Calculated properties

- amorphous InGaZnO4, O atom (bonded to 2 In, 1 Ga and 1 Zn at 1.93 to 2.20 Å), defect-free, quenched sample 7: r2SCAN with semicore states (remark: such values missed their lab check; a learned potential made the glass) ¹⁷O NMR quadrupolar coupling parameter C_Q 2.70 MHz